Simulation summary

HSE12s predicts that trigonal Pt-Al compound Pt₂Al₃ (P3̄m1) has a calculated E_g of 0.00 eV.
HSEsol gives Pd3Sn (Fm-3m) a calculated E_g of 0.00 eV.